harmonic transition-state theory on rev-vdW-DF2 gives the reaction Rh(hfac)(CO)2* → Rh(hfac)(CO)* + CO* on Rh(111) precovered with 0.6 hfac per nm² (1.57 nm² cell, hfac: hexafluoroacetylacetonate) (remark: this method missed its lab check on clean surfaces' barriers; may be too fast, as any rise to the separated fragments isn't counted) a log10 of the forward rate constant in s⁻¹ (200 °C) of 9.0, a log10 of the forward rate constant in s⁻¹ (300 °C) of 9.8, a log10 of the forward rate constant in s⁻¹ (400 °C) of 10.4 and a log10 of the reaction probability per collision from the gas (300 °C, if the layer doesn't block it) of 0.0.